{"compound": "Ti substituting for Cu at the coincidence interface of Al-terminated θ-CuAl2(001) with two sheets of graphene", "system": "substituting for Cu 2.5 Å from the interface plane, one solute atom per 1.08 nm², matched at 3:20 surface cells, rotated by 15°, graphene strained by 3.5% and -0.4%", "method": "r²SCAN+rVV10", "remark": "not checked against measurements; an idealized interface, with no sites tried inside the graphene; may depend strongly on the coverage", "segregation energy relative to a substitutional site in bulk CuAl2 (negative = favorable segregation) [eV]": -0.32}
{"compound": "Mo replacing Al at the (112)[1-10] STGB in θ-CuAl2", "system": "Al substitutional site, 1.1 Å off the boundary plane, 1 solute/0.83 nm²", "method": "r2SCAN meta-GGA", "remark": "not checked against measurements", "segregation energy relative to a substitutional site in bulk CuAl2 (negative = favorable segregation) [eV]": -0.64}
{"compound": "Al-terminated θ-CuAl2(001)/Ta-terminated TaN(0001) (WC type) coincidence interface with Ni on the Cu site", "system": "substituting for Cu 3.1 Å from the interface plane, one solute atom per 1.08 nm², matched at 3:15 surface cells, rotated by 15°, TaN strained by 0.1% and -3.7%", "method": "r2SCAN meta-GGA", "remark": "not checked against measurements; an idealized interface, with no sites tried inside the TaN", "segregation energy relative to a substitutional site in bulk CuAl2 (negative = favorable segregation) [eV]": 0.11}